With r2SCAN+rVV10, we obtain for a full inhibitor layer of acetic acid (bound by AcOH + OH* → C2H3O2* + H2O) on amorphous MoO3, OH coverage 4.1 nm⁻² (native MoOx model) (lateral cell area 1.46 nm², 4.1 molecules per square nanometre) (remark: one patch of a glass that a learned potential made; the full layer is unfavourable at 200 °C and 100 Pa) a mean C–Mo bond distance between adsorbate and surface of 2.57 angstrom, a mean O–Mo bond distance between adsorbate and surface of 2.15 angstrom, an average Bader partial charge of the largest surface-bound fragment of a molecule of -0.56 e and a Δμ per cell vs. the uninhibited surface (positive for positive end outward) of 1.37 e Å.